Calculated properties

When the F–F complex (F_O–F_O) in monoclinic HfO2 in P21/c (O site (3 × Hf, 2.04–2.14 Å), q = -2) is calculated with DFT (r2SCAN), the Bader charge of Hf (one atom 2.7 Å from the defect's centre) is 2.35 e, the Bader charge of O (one atom 2.9 Å from the defect's centre) is -1.29 e, the Bader charge of O (one atom 3.2 Å from the defect's centre) is -1.30 e, the Bader charge of O (one atom 3.4 Å from the defect's centre) is -1.33 e, the Bader charge of O (mean over 2 atoms 3.7 Å from the defect's centre) is -1.29 e and the Bader charge of Hf (one atom 3.7 Å from the defect's centre) is 2.58 e.